Calculated properties

aqueous SiH(OH)-SiH2 in the ring SiH(OH)(SiH2)5, before reaction begins at the bond denoted by the dash by B3LYP-D4/C-PCM -> distance between the central Si and the leaving Si 2.347 Å
amorphous In-Zn oxide (In:Zn = 2:1), O atom (bonded to 3 In and 1 Zn; 2.62 Å from the defect) at an O vacancy holding two H (charge +2; as one H on metal and a hydroxyl; the missing O was bonded to 4 In; nearest metals In at 1.9 Å, In at 2.0 Å, In at 2.4 Å, In at 2.6 Å and In at 3.3 Å) by HSE06 on r2SCAN geometries (remark: such values missed their lab check; a learned potential made the glass; includes a lasting rearrangement of the glass) -> nuclear quadrupole coupling constant C_Q of ¹⁷O 5.26 MHz
Al2SbAs (P-4m2, #115), H_i center, ordered alloy, elemental reference states for all atomic chemical potentials by r2SCAN+rVV10 with HSE06 band edges (remark: a lower state may be missing; not checked against measurements) -> formation energy with the Fermi level at midgap 1.10 eV, equilibrium charge state for a mid-gap Fermi level -1 e
Mo((CH3)3CN)2Cl2 adsorbed on Mo(110) precovered with 11.4 Si per nm², surface cell area 1.75 nm² by RPBE//rev-vdW-DF2 (remark: the same calculation in rev-vdW-DF2 missed its lab check on clean surfaces; the surface itself rearranges; an adsorbed state may be short-lived; it may split as it lands; the clean surface was searched harder than the layer) -> ΔE_ads relative to the clean surface (positive = weaker adsorption) 2.63 eV
bare anatase TiO2(101) surface, ligand transfer O* + MoF6 → O-MoF5* + F*, which hands F to a top Ti atom (originally bonded to 5 O), 1.55 nm² surface cell by rev-vdW-DF2//r2SCAN+rVV10 (remark: not checked against measurements; a barrierless path may exist; a lower path may exist) -> intrinsic barrier from the adsorbed state 0.32 eV, E_TS − E_separated reactants -0.07 eV, backward reaction barrier 1.62 eV, overall barrier height, max(E_j − E_i) for state j after state i 0.32 eV
layered hexagonal (held flat) AlN with Mg on 25% of the cation sites and Hf on 25% of the cation sites, with the dopants filling whole columns along c, supercell of Al24Mg12Hf12N48, σ_ij = 0 for all components by DFT-LDA (remark: not checked against measurements) -> energy referenced to the wurtzite polymorph 24.5 meV per formula unit
gas-phase reaction between GeH4 and NH2 yielding GeH3 and NH3 by abstraction by r2SCAN-D4//ωB97X-D3(BJ) (remark: the same calculation in ωB97M-V missed its lab check on activation energies) -> 298 K activation enthalpy for the doublet channel measured from the separated-reactant asymptote -4.0 kJ mol⁻¹
hydroxylated m-HfO2(-111) surface with terminal OH, bridging OH and H2O coverages of 2.3, 2.3 and 2.3 nm⁻², surface O atom (bonded to 2 Hf, and to C of the adsorbate; 1.0 Å below the adsorbate-free surface's top heavy atom) beside intact adsorbed hexafluoroacetylacetone (enol), adsorbed at an areal density of 0.76/nm² by r2SCAN ΔSCF on r2SCAN+rVV10 geometries (remark: its lab check passed, but had no case like this; at best metastable, as a reacted form is lower; a bond of the surface opens) -> O 1s BE (vs. E_vac of the adsorbate-free surface, one-point calibration to experiment) 536.25 eV, O 1s CLS relative to the substrate component 1.51 eV, initial-state term of ΔE_B(O 1s) relative to the substrate line 0.87 eV, relaxation contribution to the O 1s chemical shift with respect to the substrate peak 0.64 eV
amorphous CaMgSi2O6, reaction Si-O + HF → Si-F + H-O of one molecule with one Si-O bond, at one 1.6 Å bond picked for a low transition state, with the attacked Si bonded to 4 O, and the leaving O to 1 Si and 2 Ca at angles of 94° and 134° to the bond by r2SCAN on r2SCAN+rVV10 geometries (remark: not checked against measurements; a learned potential made the glass; other bonds change too; the search is unsure in glasses with a metal) -> pre-reactive complex energy relative to the separated reactants (free molecule and empty glass) -0.82 eV
O-covered Ir(111) (0.25 ML, fcc sites, 2×2), Cl atom (bonded to W, and to Ir of the surface; Cl-W 2.58 Å, Cl-surface Ir 2.40 Å) of intact adsorbed WOCl4, adsorbed at an areal density of 0.98/nm² by RPBE ΔSCF on r2SCAN+rVV10 geometries (remark: its lab check passed, but had no case like this; partly dissociated, with a bond stretched by over 18%; at best metastable, as a reacted form is lower; a bond of the surface opens) -> binding energy of the Cl 2p3/2 photoemission line (zero at the Fermi level, calibrated using one measured line) 198.08 eV
near-interface Ge dangling bond with three Ge–Si back bonds in the SiO2/unstrained Si0.75Ge0.25(001) system, 0.5 Å into the Si0.75Ge0.25 from interface 2, total charge 0, reaction: Ge• + H2O → Ge-OH + H by HSE06 hybrid DFT (remark: one path at one site in one model; the released atom ends up bonded, not free; an end point may not be fully relaxed; not checked against measurements) -> apparent reaction barrier measured from the isolated neutral dangling bond and gaseous H2O 1.18 eV, formation energy of the final state from the neutral dangling bond and gas-phase H2O 0.48 eV
amorphous In-Ga-Zn oxide (In:Ga:Zn = 3:2:1), Zn atom (bonded to 4 O at 1.91 to 2.15 Å), defect-free, quenched sample 3 by r2SCAN meta-GGA (remark: such values missed their lab check; a learned potential made the glass) -> QCC C_Q for Zn-67 29.8 MHz, electric-field-gradient (EFG) asymmetry η 0.45
h-boron nitride, Be_B–H_i, at the measured lattice, charge 0, atom: N with 1 H at 1.03 Å, 2 B at 1.48 Å and 1 Be at 1.65 Å, 1.0 Å from the defect by HSE06 ΔSCF on r2SCAN geometries (remark: such values missed their lab check) -> change in nitrogen 1s binding energy from its perfect-crystal value 1.32 eV
a 4-atom Re cluster on a free monolayer of MoS2, with one top S in 16 missing, lowest form found, unreacted with the surface by r2SCAN+rVV10 (remark: this method missed its lab check; each separated part has a vacancy of its own; rests on an intact structure that is metastable against reacting with the surface) -> energy gain per atom on clustering of isolated adatoms (positive if clustering is favourable) 0.47 eV, dissociation energy for loss of one atom as an isolated adatom 1.90 eV, reaction energy for dissociation into adsorbed fragments of 2 and 2 atoms 2.45 eV
Ru-Al compound Ru2Al3 (I4/mmm, #139) by PBEsol + non-self-consistent spin-orbit coupling on rescaled r2SCAN geometries (remark: not checked against measurements) -> bulk ballistic G/A along [100] (T = 300 K) 0.491 ×10¹⁵ S/m²
gas-phase abstraction NbH3Cp2 + NH2 → NbH2Cp2 + NH3 by r2SCAN-D4//ωB97X-D3(BJ) (remark: the same calculation in ωB97M-V missed its lab check on transition metals' reaction enthalpies) -> H(products) − H(reactants) at 298 K -176.9 kJ mol⁻¹
HfO2 in the tetragonal P42/nmc structure with Eu replacing 12.5% of the cations, charge-balanced by vacancies on 3.12% of the O sites, stress-free, Hf28Eu4O62 SQS supercell, one configuration by HSE06 on r2SCAN+rVV10 geometries (remark: the same calculation in r2SCAN+rVV10 missed its lab check; the tetragonal cell is distorted, and is tetragonal only on average) -> total energy difference with respect to the polar Pca2_1 polymorph -16.0 meV per formula unit
ZrSiO4 (I41/amd), vacancy of O, net spin 0 μB at charge +2 and 1 μB at charge +1 by DD-r2SCAN (remark: one charge is never the lowest (negative U); such values missed their lab check) -> E_em for electron capture at q = +2 (vertical, if radiative) 1.60 eV, optical ionization energy (vertical) for electron detrapping from charge +1 6.12 eV, vertical transition energy for radiative hole capture, initial charge state +1 1.56 eV, vertical absorption energy for exciting a valence band electron to the defect at charge +2 6.08 eV
MoO2Cl2···HCOOH reactant complex on the gas-phase addition pathway to MoO(HCOO)(OH)Cl2, in the singlet electronic state by ωB97X-D3(BJ) -> S − ΣS(free reactants) at 298 K, 1 bar -164.5 J/(mol K), total Hirshfeld charge of the reactant 1 fragment -0.09 e
Si(111), with one OH on each top Si atom, band of the O-H stretch of OH bonded to Si (3 modes per cell) at the reacting site after the step O-H* + HfCl4 → O-HfCl3* + HCl, 1.2 nm² cell by DFT (PBEsol) (remark: an idealized termination; the product may have lower forms) -> intensity-weighted ⟨ν̃_harm⟩ 3666 1/cm
amorphous indium gallium zinc oxide with an atomic ratio of In:Ga:Zn = 1:4:1, In atom (bonded to 6 O at 2.12 to 2.30 Å), melt-quench model no. 8, without defects by HSE06 on r2SCAN geometries (remark: such values missed their lab check, which had only other elements; a learned potential made the glass) -> ¹¹⁵In NQCC (C_Q) -211 MHz
amorphous-phase Ga2O3, O atom (neighbours Ga at 1.82 Å (which has 4 O), Ga at 1.89 Å (4 O), Ga at 1.93 Å (4 O)), quenched structure 5, no defects, broadening of 1 eV, energy axis shifted so the ZnO peak matches experiment by LAK with a full core hole on r2SCAN geometries (remark: such values missed their lab check; a learned potential made the glass) -> O K-edge absorption threshold (taken at a cross-section of 0.25 Mb) 533.06 eV, O K-edge XAS intensity-weighted average energy (IWAE, 528–548 eV) 538.86 eV, X-ray absorption peak energy E_p (O K edge, 1st of 2 peaks) 534.5 eV, energy of the 2nd of 2 maxima in the oxygen K-edge X-ray absorption spectrum 538.2 eV
β-Si3N4(0001) (NH2: 6.0 nm⁻², NH: 6.0 nm⁻²), etch step (*N)2(*NH)Si(CH3) + H2O(g) → (*N)2(*NH)Si(OH) + CH4(g) (H2O replacing CH3), 1.50 nm² surface cell by r2SCAN+rVV10 (remark: not checked against measurements) -> reactant adsorption energy (negative if bound) -0.56 eV, energy of the separated products relative to the separated reactants -1.60 eV, ΔE (separated reactants → adsorbed products) -1.75 eV, E_des of the gaseous product 0.15 eV
bixbyite indium oxide (Ia-3, #206), V_In–F_i, at the In site with 6 O neighbors (average distance 2.19 Å), spin moment 2 μB in the 0 charge state and 1 μB in the -1 charge state by HISS (remark: the same atoms are lower as another defect; one charge is never the lowest (negative U); the host also self-traps holes; from an extrapolated curve; such barriers missed their lab check, and real ones can be far lower) -> classical hole capture barrier at charge -1 from the configuration coordinate diagram 0.14 eV, Marcus barrier for hole capture in charge state -1 0.07 eV
copper (Cu) (Fm-3m, #225), substitutional Co-S pair (both on Cu sites), separated by 2.36 Å, their lattice sites by 2.53 Å, 4 host atoms adjacent to both, 108-site supercell by r2SCAN meta-GGA (remark: a lower filling of the d orbitals may be missing) -> Co magnetic moment 1.71 μB, S magnetic moment 0.00 μB
rutile tin dioxide (P42/mnm, #136), iron interstitial migration, path: the lowest for long-range travel along one line, charge +3 by r2SCAN meta-GGA (remark: not checked against measurements) -> migration barrier 0.19 eV, ΔV_m (> 0 if the migration barrier rises under compression) 1.9 Å³
Ir(C2H4)2Cp adsorbed on Si-terminated IrSi(011) (axes b < a < c) by optB88-vdW//rev-vdW-DF2 (remark: the same calculation in rev-vdW-DF2 missed its lab check) -> formation energy (against Ir(C2H4)2Cp(g)) -1.68 eV
regular aluminum–oxygen bond near the interface of Al2SiO5 on GaN(0001), 1.4 Å into the amorphous Al2SiO5 from interface 1, the Ga face, (0001), of GaN against Al2SiO5, total charge 0, reaction: among the atoms of Al-O + HF, a step that breaks O-H, O-Al, O-Al, Al-F, Al-O and Al-F and forms O-H, Al-O, Al-F and Al-O by r2SCAN+rVV10 (remark: one path at one site in one model; a more direct path may be much lower; an end point may not be fully relaxed; more than one step, with one saddle converged; not checked against measurements) -> activation barrier in the forward direction 1.01 eV
amorphous indium gallium zinc oxide with an atomic ratio of In:Ga:Zn = 5:1:6, O atom (bonded to 2 In, 1 Ga and 1 Zn; 2.64 Å from the defect) at an O vacancy (charge 0; the missing O was bonded to 1 In, 1 Ga and 2 Zn; nearest metals Ga at 1.4 Å, Zn at 1.6 Å, Zn at 1.7 Å, In at 2.7 Å and Zn at 3.3 Å) by LAK on r2SCAN geometries (remark: such values missed their lab check; a learned potential made the glass) -> nuclear quadrupole coupling constant C_Q of ¹⁷O 3.28 MHz
Si(CH3)(OH)2–OSiH3 + H3PO4 (aqueous Si–O cleavage, low-k organosilicate cluster model), no additional explicit waters, 1 M etchant, direct pathway without adduct formation by DLPNO-CCSD(T)/CBS//B3LYP-D4 plus ωB97M-V/SMD solvation (remark: this method missed its lab check; the change with temperature is unreliable) -> log10(k_Eyring/s⁻¹) per bond at 80 °C with 1 mol/L etchant -4.1, log10(k_Eyring/s⁻¹) per bond at 160 °C with 1 mol/L etchant -2.7
rutile magnesium fluoride (P42/mnm, #136), vanadium substitutional on magnesium by r2SCAN with HSE06 band edges (remark: such peaks were too low in GaN; this method missed its lab check on levels) -> PL band maximum ħω_max for radiative capture of a VBM hole in charge state 0 3.25 eV
gaseous CHF2CHF2, name: 1,1,2,2-tetrafluoroethane by binary-encounter-Bethe (BEB) theory on G0W0 levels//ωB97X-D3(BJ) (remark: not checked against measurements) -> total electron-impact ionization cross section at 15 eV 0.0740 Å², total electron-impact ionization cross section at 20 eV 0.976 Å², total electron-impact ionization cross section at 30 eV 3.55 Å², total electron-impact ionization cross section at 50 eV 6.52 Å², total electron-impact ionization cross section at 70 eV 7.81 Å², total electron-impact ionization cross section at 100 eV 8.42 Å²